| compound | space group | case | functional | remark | result | experimental value |
|---|---|---|---|---|---|---|
| BiF3 (bismuth trifluoride) | Pnma | (001) facet, film thickness 7.6 Å | hybrid DFT (HSE06) | - | calculated E_gap 5.7 eV | - |
| AuNiSn | I4/mmm | - | DFT (r2SCAN) | - | near-Fermi-level density of states (DOS, window half-width ≈ 0.2 eV) 0.640 states/eV per atom | - |
| ordered BiSbSe0.5Te2.5 | C2/m | - | PBE+D3(BJ) | - | ΔEf -0.2 eV atom⁻¹ | - |
| ordered Cd0.2Zn0.8Te | R3m | - | DFT-PBEsol | - | electron effective mass m* 0.08 m₀ | - |
| CoTiO3 | R-3 | (0001) surface, 14.0 Å film | DFT-PBE | - | mean distance to the closest neighbouring atom 1.905 angstrom; slab thickness d between the centres of the outermost atoms 12.26 angstrom; shortest interatomic contact 1.859 angstrom | - |
| Heusler Ru2AlTi | - | (110) facet, film thickness 4.3 Å | DFT (r2SCAN) | doubtful: it includes the strain energy of another functional's geometry | surface formation energy 2.6 J/m2 | - |
| ordered TiSi0.5Ge0.5 | C2/m | (010) facet, film thickness 5.5 Å | DFT (r2SCAN) | - | E_vac − EF 4.1 eV | - |
| δ-H4NBr | - | (110) facet, film thickness 11.2 Å | PBE+D3(BJ) | - | ionisation energy 5.6 eV | - |
| InSb (indium antimonide) | - | (110) facet, film thickness 11.7 Å | DFT-PBE | - | surface formation energy 0.4 J/m2 | - |
| ordered Ta0.5Nb0.5C | P-6m2 | neutral missing Nb atom, 32-atom cell, chemical potentials of the pure elements | DFT-PBEsol | doubtful | defect formation enthalpy ΔHf 4.9 eV | - |
| ordered Si0.5Ge0.5 | Pnma | (001) facet, H-capped slab of thickness 10.3 Å | HSEsol | - | electron affinity χ 3.6 eV | - |
| Ni3Pt2 | C2/m | (100) facet, film thickness 11.2 Å | DFT-PBE | - | surface formation energy 2.0 J/m2 | - |
| ordered In0.5Ga0.5Sb | P3m1 | (11-20) facet, film thickness 6.7 Å | HSEsol | - | ionisation energy 5.3 eV | - |
| GeBi2Se2Te2 | R3m | 2D sheet, N = 2 layers | DFT (LDA) | doubtful | ionisation energy 5.3 eV | - |
| ordered Si0.75Ge0.25O2 | P-4m2 | - | DFT (LDA) | doubtful: it includes the strain energy of another functional's geometry | ΔE_mix vs. Fd-3m SiO2 and Fd-3m GeO2 8.260 meV per atom | - |
| Mo4Ta | R-3m | (0001) facet, film thickness 4.6 Å | EAM (force field) | - | surface formation energy 2.7 J/m2 | - |
| NaCl-type tin selenide | - | Bi substituting for Sn, 1-in-16 replacement | DFT-PBE | - | a-axis length 6.060 angstrom; ⟨dNN⟩ (dopant site, 6-fold coordination) 3.023 angstrom; change in cell volume per atom 0.213 % | - |
| Ga2AlNAs2 | Pm | neutral Al interstitial, 24-atom cell | PBE+D4 | - | calculated energy gap between occupied and unoccupied states 0.000 eV | - |
| tetragonal diplatinum silicide | - | Ir substituting for Pt, 1-in-16 replacement | DFT-PBEsol | doubtful | near-Fermi-level density of states (DOS, window half-width ≈ 0.4 eV) 0.331 states/eV per atom | - |
| KSbS2 | C2/c | (001) facet, film thickness 8.9 Å | DFT-PBE | - | electron affinity χ 3.2 eV | - |
| γ-InSe | R3m | sheet, 1 layer | HSE06@PBE | - | calculated direct gap Eg,dir 2.370 eV | bulk InSe (rhombohedral, R3m): smallest direct gap = 1.35 eV |
| ordered SrCaSn0.75Ge0.25 | Pm | - | DFT-PBEsol | doubtful: the gap is so narrow that the bands may be inverted | hole eff. mass (directional harmonic avg.) 0.351 m₀ | - |
| ordered GaTe0.25Se0.25S0.5 | - | 2D sheet | DFT (LDA) | - | a-axis length 3.703 angstrom; mean distance to the closest neighbouring atom 2.410 angstrom; thickness t measured between outermost atomic centres 4.850 angstrom; mean interatomic distance between selenium and its 3 nearest neighbouring atoms 2.424 angstrom; mean interatomic distance between tellurium and its 3 nearest neighbouring atoms 2.580 angstrom | - |
| AuCoMoTi | P4mm | - | SevenNet-l3i5 (machine-learned potential) | - | stiffness matrix element C44 64.46 GPa; Poisson's ratio (Hill) 0.399; polycrystalline longitudinal sound velocity 4.354 km/s; polycrystalline shear wave velocity 1.787 km/s; Debye temperature from elastic wave velocities 243.8 K | - |
| PbHf2SiO8 | I-4m2 | - | DFT-PBEsol | - | volume 12 Å3/atom | - |
| ScInGaAlO6 | R3 | - | LDA (VWN) | doubtful | hole eff. mass (directional harmonic avg.) 1.902 m₀ | - |
| Ga4Al3ScS12 | R3 | - | PET-OMat-S (machine-learned potential) | - | compression modulus 86 GPa | - |
| KBr | Pm-3m | Cl substituting for Br, 1 in 16 | MACE-MPA-0+D3(BJ) (machine-learned potential) | - | substitution energy -0.3 eV | - |
| HgCaSb | P-62m | (10-10) facet, film thickness 13.8 Å | PET-OMAD-S (machine-learned potential) | - | surface formation energy 0.3 J/m2 | - |
| WTe2 | - | neutral W vacancy in a sheet, 36-atom cell, Te-rich | DFT-PBEsol | doubtful | defect formation enthalpy ΔHf 3.3 eV | - |
| NiAl3 (nickel trialuminide) | Cmmm | Cd substituting for Al (next to 10 Al and 2 Ni), 1-in-24 replacement | DFT (r2SCAN) | - | substitution energy 1.1 eV | - |
| MgGeN2 (magnesium germanium nitride) | P3m1 | (11-20) facet, film thickness 9.7 Å | DFT-PBE | - | surface formation energy 1.0 J/m2 | - |